Computed values

DFT-r2SCAN gives Sc4ZrAu5 (Pmmm) a D(E_F) of 0.56 per eV per atom. DFT-r2SCAN predicts that CoSn (C2/m) has a D(E_F) of 0.44 per eV per atom.